DFT results

formula, system, method, remark, closest Al–Se contact around 6-coordinate Al [angstrom], maximum Al-Se distance for Al with 6 neighbors [angstrom], closest Ga–Se contact around 4-coordinate Ga [angstrom], maximum Ga-Se distance for Ga with 4 neighbors [angstrom]
monolayer AlGaSe3 in the α-In2Se3 structure with atomic sequence Se–Al–Se–Ga–Se from bottom to top, "polar form = fourfold metal below, reversed form = fourfold metal above, evaluated at the polar form's lattice", r2SCAN+rVV10, not checked against measurements, 2.49, 2.67, 2.33, 2.45